Calculated properties

Calculations on Rh4IrGa5 [P4/mmm, tetragonal] with r²SCAN yield an elastic constant C11 of 307 GPa, an elastic constant C12 of 173 GPa, an elastic constant C13 of 171 GPa, an elastic constant C33 of 311 GPa, an elastic constant C44 of 80.1 GPa and an elastic constant C66 of 80.6 GPa. Calculations on BaCa2LaRh [P4/mmm, tetragonal] with r²SCAN yield an elastic constant C11 of 41.2 GPa, an elastic constant C12 of 8.8 GPa, an elastic constant C13 of 20.9 GPa, an elastic constant C33 of 71.8 GPa, an elastic constant C44 of 16.8 GPa and an elastic constant C66 of 9.0 GPa.